Computed values

MACE-MPA-0 (machine-learned potential) predicts that Pd2PtNi9 (P4/mmm) has a C44 of 123.9 GPa, a Poisson's ratio (Hill) of 0.303, a polycrystalline P-wave velocity of 5.483 km/s, a S-wave velocity of the polycrystalline material of 2.914 km/s and a Debye temperature from elastic constants of 421.6 K.
PBE0 predicts that Cs2PbBr4 (C2/m) (on the lattice of Rb2PbBr4) has a theoretical direct gap Eg,dir of 4.667 eV.
PBEsol predicts that Y2InGa2Sb5 (I4mm) (remark: doubtful) has an electronic density of states near the Fermi level (within about 0.2 eV) of 0.496 states/eV per atom.
DD-r2SCANH gives CO (Pnma) (at 1 GPa) a theoretical electronic band gap of 10.94 eV.